Computed values

Task: estimate the BEEF-vdW, on RPBE's structures result for the (010) surface of NbNiB [Cmcm].
Answer: H adsorption energy (BEEF-vdW) -0.56 eV, BEEF-vdW adsorption energy of CO -1.38 eV and BEEF-vdW adsorption energy difference E<sub>ads</sub>(H) − E<sub>ads</sub>(CO) 0.82 eV

Q: What does BEEF-vdW, on RPBE's structures give for a (111) slab of IrSn<sub>2</sub> intermetallic [Fm-3m]?
A: The H adsorption energy (BEEF-vdW) is -0.12 eV, the BEEF-vdW adsorption energy of CO is -1.20 eV and the BEEF-vdW adsorption energy difference E<sub>ads</sub>(H) − E<sub>ads</sub>(CO) is 1.08 eV.

Q: What does BEEF-vdW, on RPBE's structures give for a (001) slab of hafnium nickel silicide (Hf<sub>3</sub>NiSi<sub>3</sub>) [C2/m]?
A: The H adsorption energy (BEEF-vdW) is -0.50 eV, the BEEF-vdW adsorption energy of CO is -1.44 eV and the BEEF-vdW adsorption energy difference E<sub>ads</sub>(H) − E<sub>ads</sub>(CO) is 0.94 eV.

Q: What does BEEF-vdW, on RPBE's structures give for a (100) slab of titanium oxide (Ti<sub>3</sub>O<sub>4</sub>) [I4/mmm] (slab: large)?
A: The H adsorption energy (BEEF-vdW) is 0.03 eV.

Task: estimate the BEEF-vdW, on RPBE's structures result for a (100) slab of scandium zinc oxide (Sc<sub>3</sub>ZnO) [Pm-3m].
Answer: H adsorption energy (BEEF-vdW) -0.88 eV

Q: What does BEEF-vdW, on RPBE's structures give for a (001) slab of TiWCu intermetallic [P4/nmm]?
A: The H adsorption energy (BEEF-vdW) is -0.66 eV.

Q: What does BEEF-vdW, on RPBE's structures give for the (001) surface of γ-TiCu [P4/nmm]?
A: The H adsorption energy (BEEF-vdW) is -0.24 eV, the S adsorption energy (BEEF-vdW) is -2.10 eV and the BEEF-vdW adsorption energy of H relative to that of S is 1.85 eV.

Q: What does BEEF-vdW, on RPBE's structures give for a (11-20) slab of Ta<sub>2</sub>CuGa<sub>3</sub> intermetallic [P6<sub>3</sub>/mmc]?
A: The H adsorption energy (BEEF-vdW) is -0.54 eV.

Q: What does BEEF-vdW, on RPBE's structures give for the (001) surface of Au3Sb [Pmmn]?
A: The H adsorption energy (BEEF-vdW) is 0.60 eV, the BEEF-vdW adsorption energy of OOH is 3.55 eV and the BEEF-vdW adsorption energy difference E<sub>ads</sub>(H) − E<sub>ads</sub>(OOH) is -2.94 eV.

Q: What does BEEF-vdW, on RPBE's structures give for the (0001) surface of HfTaB4 [P6/mmm] (slab: large)?
A: The H adsorption energy (BEEF-vdW) is -1.01 eV.

Task: estimate the BEEF-vdW, on RPBE's structures result for the (010) surface of V3AsO [Cmcm].
Answer: H adsorption energy (BEEF-vdW) -0.93 eV

Q: What does BEEF-vdW, on RPBE's structures give for Ir3Ge7-type Mo<sub>3</sub>Sb<sub>7</sub>(211)?
A: The H adsorption energy (BEEF-vdW) is -0.37 eV, the Cl adsorption energy (BEEF-vdW) is -1.55 eV and the BEEF-vdW adsorption energy of H relative to that of Cl is 1.17 eV.

Task: estimate the BEEF-vdW, on RPBE's structures result for a (100) slab of Nb<sub>3</sub>Rh intermetallic [Pm-3n].
Answer: H adsorption energy (BEEF-vdW) -0.74 eV

Task: estimate the BEEF-vdW, on RPBE's structures result for CuAl2-type FeGe<sub>2</sub>(110).
Answer: H adsorption energy (BEEF-vdW) -0.12 eV, N adsorption energy (BEEF-vdW) 0.11 eV and BEEF-vdW adsorption energy of H relative to that of N -0.24 eV

Q: What does BEEF-vdW, on RPBE's structures give for a (11-20) slab of HfZr<sub>3</sub> intermetallic [P6/mmm] (slab: large)?
A: The H adsorption energy (BEEF-vdW) is -1.02 eV.

Task: estimate the BEEF-vdW, on RPBE's structures result for sylvanite AgAuTe<sub>4</sub>(010) (remark: relaxed again to a b axis 8% longer than its try's).
Answer: H adsorption energy (BEEF-vdW) 0.75 eV, S adsorption energy (BEEF-vdW) 0.42 eV and BEEF-vdW adsorption energy of H relative to that of S 0.32 eV

Task: estimate the BEEF-vdW, on RPBE's structures result for a (10-14) slab of titanium tantalum carbide (TiTaC<sub>2</sub>) [R-3m].
Answer: H adsorption energy (BEEF-vdW) 0.15 eV, BEEF-vdW adsorption energy of OH -0.47 eV and BEEF-vdW adsorption energy difference E<sub>ads</sub>(H) − E<sub>ads</sub>(OH) 0.62 eV

Task: estimate the BEEF-vdW, on RPBE's structures result for a (211) slab of tungsten silicide (W<sub>2</sub>Si) [I4/mcm] (slab: large).
Answer: H adsorption energy (BEEF-vdW) -0.76 eV

Q: What does BEEF-vdW, on RPBE's structures give for AlB2-type TiB<sub>2</sub>(10-11)?
A: The H adsorption energy (BEEF-vdW) is -0.86 eV.

Q: What does BEEF-vdW, on RPBE's structures give for Zr<sub>6</sub>C<sub>3</sub>O<sub>2</sub>(001) [C2/m]?
A: The H adsorption energy (BEEF-vdW) is -1.22 eV.

Task: estimate the BEEF-vdW, on RPBE's structures result for a (110) slab of Ti<sub>2</sub>VMo<sub>2</sub> intermetallic [I4/mmm] (slab: large).
Answer: H adsorption energy (BEEF-vdW) -0.83 eV

Q: What does BEEF-vdW, on RPBE's structures give for a (20-1) slab of vanadium sulfide (V<sub>3</sub>S<sub>4</sub>) [C2/m]?
A: The H adsorption energy (BEEF-vdW) is 0.56 eV.

Q: What does BEEF-vdW, on RPBE's structures give for the (001) surface of Cu2HgSnTe4 [I-42m] (remark: relaxed again to a volume 10% larger than its try's)?
A: The H adsorption energy (BEEF-vdW) is 1.15 eV, the S adsorption energy (BEEF-vdW) is 0.45 eV and the BEEF-vdW adsorption energy of H relative to that of S is 0.70 eV.

Q: What does BEEF-vdW, on RPBE's structures give for Y<sub>2</sub>CuGeBi(11-28) [P6<sub>3</sub>/mmc]?
A: The H adsorption energy (BEEF-vdW) is -0.70 eV, the BEEF-vdW adsorption energy of CH<sub>3</sub> is 0.06 eV and the BEEF-vdW adsorption energy difference E<sub>ads</sub>(H) − E<sub>ads</sub>(CH<sub>3</sub>) is -0.76 eV.

Q: What does BEEF-vdW, on RPBE's structures give for a (110) slab of PdTl<sub>2</sub> intermetallic [I4/mcm] (slab: large) (remark: relaxed again to a volume 8% larger than its try's)?
A: The H adsorption energy (BEEF-vdW) is -0.04 eV, the S adsorption energy (BEEF-vdW) is -0.871 eV and the BEEF-vdW adsorption energy of H relative to that of S is 0.83 eV.

Task: estimate the BEEF-vdW, on RPBE's structures result for a (100) slab of Sc<sub>2</sub>AuZn intermetallic [P4/mmm].
Answer: H adsorption energy (BEEF-vdW) -0.78 eV, BEEF-vdW adsorption energy of CO -1.63 eV and BEEF-vdW adsorption energy difference E<sub>ads</sub>(H) − E<sub>ads</sub>(CO) 0.85 eV

Q: What does BEEF-vdW, on RPBE's structures give for a (100) slab of nickel silicide (NiSi<sub>3</sub>) [P2<sub>1</sub>/m]?
A: The H adsorption energy (BEEF-vdW) is -0.05 eV.

Task: estimate the BEEF-vdW, on RPBE's structures result for a (100) slab of BaAu<sub>4</sub>Bi<sub>12</sub> intermetallic [Im-3].
Answer: H adsorption energy (BEEF-vdW) 0.13 eV, BEEF-vdW adsorption energy of CO 0.01 eV and BEEF-vdW adsorption energy difference E<sub>ads</sub>(H) − E<sub>ads</sub>(CO) 0.12 eV

Task: estimate the BEEF-vdW, on RPBE's structures result for a (121) slab of Cr<sub>4</sub>Al intermetallic [I4/m].
Answer: H adsorption energy (BEEF-vdW) -0.76 eV, N adsorption energy (BEEF-vdW) -1.46 eV and BEEF-vdW adsorption energy of H relative to that of N 0.69 eV

Task: estimate the BEEF-vdW, on RPBE's structures result for the (100) surface of ScTi2N [Cmmm].
Answer: H adsorption energy (BEEF-vdW) -1.05 eV

Q: What does BEEF-vdW, on RPBE's structures give for a (11-20) slab of cobalt gallium germanide (Co<sub>4</sub>GaGe<sub>3</sub>) [R3]?
A: The H adsorption energy (BEEF-vdW) is -0.21 eV, the BEEF-vdW adsorption energy of CO is -1.45 eV and the BEEF-vdW adsorption energy difference E<sub>ads</sub>(H) − E<sub>ads</sub>(CO) is 1.24 eV.

Q: What does BEEF-vdW, on RPBE's structures give for a (001) slab of zirconium titanium nitride (Zr<sub>2</sub>TiN) [Immm]?
A: The H adsorption energy (BEEF-vdW) is -1.04 eV.